Computed values

## bare (101̄0) face of ruthenium, reaction Hf(NMe2)4 → C8H23HfN4* + H* (by C-H scission; Hf(NMe2)4 = tetrakis(dimethylamido)hafnium) at a full inhibitor layer of aniline (bound by aniline → C6H6N* + ½ H2; 3.3 per nm²), less one molecule per cell,, supercell area 0.92 nm², p_gas = 10 Pa
transition-state theory on r2SCAN+rVV10 results
remark: not checked against measurements; r2SCAN+rVV10's magnetism here may be an artefact; with estimated vibrations
log10 of the reverse rate constant in s⁻¹ at 250 °C: 5.5
log10 of the reactive sticking probability at 250 °C: -3.1

## bare (100) face of copper, reaction Ru(tmm)(CO)3 → Ru(tmm)(CO)2* + CO* (Ru(tmm)(CO)3 = tricarbonyl(trimethylenemethane)ruthenium) at a full inhibitor layer of butanethiol (bound by BuSH → C4H9S* + ½ H2; 5.9 per nm²), less one molecule per cell,, supercell area 1.01 nm², p_gas = 10 Pa
transition-state theory on rev-vdW-DF2//r2SCAN+rVV10 results
remark: not checked against measurements; a product has no bond to the surface, and might desorb; the reference layer relaxed to a lower form; with estimated vibrations
log10 of the reverse rate constant in s⁻¹ at 250 °C: 11.8

## bare (100) face of TiN, reaction [C6H6N]* + ZrCl4 → Cl* + [C6H6N]ZrCl3 at a full inhibitor layer of aniline (bound by aniline → C6H6N* + ½ H2; 4.5 per nm²), supercell area 1.78 nm², p_gas = 10 Pa
transition-state theory on optB88-vdW//r2SCAN+rVV10 results
remark: not checked against measurements; from a constrained structure, not a true saddle; in the adsorbed product the ligand only bridges to the surface; the constraint may raise the top; with estimated vibrations
log10 of the reverse rate constant in s⁻¹ at 250 °C: 7.4

## Cu2O(100) with 5.6 bridging OH per nm² (a model of copper's native oxide), carrying the product of O-H* + CoCp2 → O-Co(C5H5)* + CpH, reaction Co(C5H5)* + H2 → CoH* + CpH, 1.43 nm² cell, gas at 10 Pa
transition-state theory on r2SCAN+rVV10 results
remark: not checked against measurements; a spin crossing wasn't calculated; the precursor's own reaction is doubtful
log10 of the reverse rate constant in s⁻¹ at 250 °C: 10.0
log10 of the reactive sticking probability at 250 °C: -14.3

## bare (110) face of molybdenum, reaction Hf(MeCp)2Me2 → HfC12H13* + H* + CH3* + CH3* (in which further bonds part too; Hf(MeCp)2Me2 = dimethylbis(methylcyclopentadienyl)hafnium), supercell area 1.12 nm², p_gas = 10 Pa
transition-state theory on optB88-vdW//r2SCAN+rVV10 results
remark: r2SCAN+rVV10 missed its lab check on sticking probabilities; a higher saddle may lie on the way; crowded by its periodic images; other bonds change too
log10 of the reverse rate constant in s⁻¹ at 250 °C: -1.3
log10 of the reactive sticking probability at 250 °C: 0.0

## amorphous Si3N4 with 4.3 NH2 and 4.3 NH per nm², carrying the product of Ru(PhEt)(Et-chd) → Ru(PhEt)* + Et-chd, reaction Ru(PhEt)* + H2 → Ru(PhEt)(H2) (which leaves the surface, with the co-reactant's H-H bond parted), 1.16 nm² cell, gas at 10 Pa
transition-state theory on optB88-vdW//r2SCAN+rVV10 results
remark: not checked against measurements; a higher saddle may lie on the way; a lower path may exist; a spin crossing wasn't calculated; an upper limit; its edge-sharing tetrahedra may be unusually reactive; its electronic state is in doubt; one patch of a glass that a learned potential made; the precursor's own reaction is doubtful; the reference surface relaxed to a lower form; the slab has a lower form; the surface rearranged as it relaxed
log10 of the reverse rate constant in s⁻¹ at 250 °C: 6.9
log10 of the reactive sticking probability at 250 °C: -5.7

## amorphous HfO2 with 6.7 OH per nm², reaction [C6H6N]* + Hf(OiPr)4 → OiPr* + [C6H6N]Hf(OiPr)3 (Hf(OiPr)4 = tetraisopropoxohafnium) at a full inhibitor layer of aniline (bound by aniline + OH* → C6H6N* + H2O; 4.2 per nm²), less one molecule per cell,, 1.19 nm² cell, gas at 10 Pa
transition-state theory on r2SCAN+rVV10 results
remark: not checked against measurements; from a constrained structure, not a true saddle; in the adsorbed product the ligand only bridges to the surface; one patch of a glass that a learned potential made; with estimated vibrations
log10 of the reverse rate constant in s⁻¹ at 250 °C: 8.9

## amorphous Al2O3 with 7.2 OH per nm², reaction C10H23OSi* + H2 → C10H24OSi + H* at a full inhibitor layer of (dimethylamino)dimethyl(octyl)silane (bound by SiMe2(nOct)(NMe2) + H* → SiC10H23* + C2H7N; 2.7 per nm²), 1.11 nm² cell, gas at 10 Pa
transition-state theory on optB88-vdW//r2SCAN+rVV10 results
remark: r2SCAN+rVV10 missed its lab check on layers' densities and losses; crowded by its periodic images; one patch of a glass that a learned potential made; the slab has a lower form
log10 of the reverse rate constant in s⁻¹ at 250 °C: 12.2
log10 of the reactive sticking probability at 250 °C: -23.9

## bare NiSi(010), in the setting Pnma, whose b is the shortest axis, reaction Ru(EtCp)2 → Ru(EtCp)* + EtCp* (Ru(EtCp)2 = bis(ethylcyclopentadienyl)ruthenium), 1.13 nm² cell, gas at 10 Pa
transition-state theory on rev-vdW-DF2//r2SCAN+rVV10 results
remark: this method missed its lab check on sticking probabilities; a higher saddle may lie on the way; crowded by its periodic images; the slab has a lower form
log10 of the reverse rate constant in s⁻¹ at 250 °C: -0.4
log10 of the reactive sticking probability at 250 °C: 0.0

## α-cristobalite SiO2(101) with 4.9 Si-H per nm², reaction Si-H* + Mo(PhEt)2 → Si-Mo(PhEt)(PhEt·H)* (Mo(PhEt)2 = bis(ethylbenzene)molybdenum), 1.63 nm² cell, gas at 10 Pa
transition-state theory on optB88-vdW//r2SCAN+rVV10 results
remark: r2SCAN+rVV10 missed its lab check on sticking probabilities; a lower path may exist; the path runs on past a lower product; the saddle may be that of another motion; with estimated vibrations
log10 of the reverse rate constant in s⁻¹ at 250 °C: 9.6

## bare (110) face of tungsten, reaction Ta(NtBu)(NMe2)3 → C10H26N4Ta* + H* (by C-H scission; Ta(NtBu)(NMe2)3 = (tert-butylimido)tris(dimethylamido)tantalum) at a full inhibitor layer of aniline (bound by aniline → C6H6N* + ½ H2; 2.7 per nm²), less one molecule per cell,, supercell area 1.48 nm², p_gas = 10 Pa
transition-state theory on r2SCAN+rVV10 results
remark: not checked against measurements; with estimated vibrations
log10 of the reverse rate constant in s⁻¹ at 250 °C: 2.8
log10 of the reactive sticking probability at 250 °C: -4.4

## hydroxylated monoclinic ZrO2(-111), with 4.5 bridging OH per nm², carrying the product of Ru(C6H6)(chd) → Ru(C6H6)* + chd, reaction Ru(C6H6)* + H2 → RuH(C6H6·H)*, supercell area 1.33 nm², p_gas = 10 Pa
transition-state theory on HSE06-D3(BJ)//r2SCAN+rVV10 results
remark: not checked against measurements; a lower path may exist; the path runs on past a lower product; with estimated vibrations
log10 of the reverse rate constant in s⁻¹ at 250 °C: 8.3

## Si(100)-(2×1), with one NH2 and one H on each dimer, and every NH2 on the same side of the row, reaction N-H* + MoO2Cl2 → N-MoO2Cl* + HCl, 1.18 nm² cell, gas at 10 Pa
transition-state theory on rev-vdW-DF2//r2SCAN+rVV10 results
remark: this method missed its lab check on sticking probabilities; the adsorbed by-product has given its proton to another atom
log10 of the reverse rate constant in s⁻¹ at 250 °C: 10.5

## disordered RuO2 layer on Ru(0001), with 3.8 OH per nm² (a model of ruthenium's native oxide), reaction C3H9OSi* + H2 → C3H10OSi + H* at a full inhibitor layer of (dimethylamino)trimethylsilane (bound by SiMe3(NMe2) + H* → SiC3H9* + C2H7N; 2.5 per nm²), 1.57 nm² cell, gas at 10 Pa
transition-state theory on r2SCAN+rVV10 results
remark: this method missed its lab check on layers' densities and losses; an unconfirmed saddle; one patch of a glass that a learned potential made; the saddle covers only part of the step; the top comes before the co-reactant splits; with estimated vibrations
log10 of the reverse rate constant in s⁻¹ at 250 °C: 5.3
log10 of the reactive sticking probability at 250 °C: -5.5

## bare (111) face of platinum, reaction Ru(cymene)(chd) → C16H21Ru* + H* (by C-H scission; Ru(cymene)(chd) = (1,3-cyclohexadiene)(p-cymene)ruthenium), supercell area 1.07 nm², p_gas = 10 Pa
transition-state theory on rev-vdW-DF2//r2SCAN+rVV10 results
remark: this method missed its lab check on sticking probabilities; a higher saddle may lie on the way; crowded by its periodic images; its electronic state is in doubt
log10 of the reverse rate constant in s⁻¹ at 250 °C: 7.9
log10 of the reactive sticking probability at 250 °C: 0.0

## Si0.5Ge0.5(100), with OH on each dimer's Si and H on its Ge, on alternate sides of the row, reaction O-H* + MoOCl4 → O-MoOCl3* + HCl, 1.22 nm² cell, gas at 10 Pa
transition-state theory on HSE06-D3(BJ)//r2SCAN+rVV10 results
remark: r2SCAN+rVV10 missed its lab check on sticking probabilities; its electronic state is in doubt; one random arrangement of the alloy
log10 of the reverse rate constant in s⁻¹ at 250 °C: 11.4
log10 of the reactive sticking probability at 250 °C: 0.0

## bare Co(0001), reaction C4H9S* + H2 → BuSH + H* at a full inhibitor layer of butanethiol (bound by BuSH → C4H9S* + ½ H2; 6.1 per nm²), 1.47 nm² cell, gas at 10 Pa
transition-state theory on r2SCAN+rVV10 results
remark: this method missed its lab check on layers' densities and losses; a higher saddle may lie on the way; a lower path may exist; the saddle may be that of another motion
log10 of the reverse rate constant in s⁻¹ at 250 °C: 7.3
log10 of the reactive sticking probability at 250 °C: -13.0

## amorphous WO3 with 4.1 OH per nm² (a model of tungsten's native oxide), carrying the product of O-H* + Ru(cymene)(chd) → O-Ru(chd)(cymene·H)*, reaction Ru(chd)(cymene·H)* + H2 → RuH(chd)* + cymene·H2 (with further changes of bonds), 1.46 nm² cell, gas at 10 Pa
transition-state theory on r2SCAN+rVV10 results
remark: not checked against measurements; a lower path may exist; one patch of a glass that a learned potential made; other bonds change too
log10 of the reverse rate constant in s⁻¹ at 250 °C: 2.7

## w-CoO(0001) with a bridging OH density of 5.7 × 10¹⁴ cm⁻² (Co native oxide model), reaction MoCl5 → MoCl4* + Cl* at a full inhibitor layer of butylphosphonic acid (bound by BuPO3H2 → PC4H10O3* + H*; 2.8 per nm²), less one molecule per cell,, supercell area 1.40 nm², p_gas = 10 Pa
transition-state theory on optB88-vdW//r2SCAN+rVV10 results
remark: not checked against measurements; a surface atom is drawn up, over an unknown barrier; from a constrained structure, not a true saddle; in the adsorbed product the ligand only bridges to the surface; its electronic state is in doubt; this method nearly closes the oxide's gap; with estimated vibrations
log10 of the reverse rate constant in s⁻¹ at 400 °C: 8.2

## bare cubic-phase TaN(100) with a distortion, reaction MoO2Cl2 → MoOCl2* + O* at a full inhibitor layer of pyridine (bound by pyridine → C5H4N* + ½ H2; 5.2 per nm²), supercell area 1.54 nm², p_gas = 10 Pa
transition-state theory on rev-vdW-DF2//r2SCAN+rVV10 results
remark: not checked against measurements; the ideal slab's distortion is peculiar to this cell; the reference layer relaxed to a lower form; with estimated vibrations
log10 of the reverse rate constant in s⁻¹ at 400 °C: 1.9

## amorphous MoO₃ with 4.1 OH/nm² (model of the native oxide on Mo), reaction O-H* + Ru(tmm)(CO)3 → O-Ru(CO)3(tmm·H)* (Ru(tmm)(CO)3 = tricarbonyl(trimethylenemethane)ruthenium) at a full inhibitor layer of pyridine (bound by pyridine → C5H4N* + H*; 2.0 per nm²), supercell area 1.46 nm², p_gas = 10 Pa
transition-state theory on optB88-vdW//r2SCAN+rVV10 results
remark: not checked against measurements; a structure isn't fully relaxed; from a constrained structure, not a true saddle; its electronic state is in doubt; one patch of a glass that a learned potential made; with estimated vibrations
log10 of the reverse rate constant in s⁻¹ at 250 °C: 4.7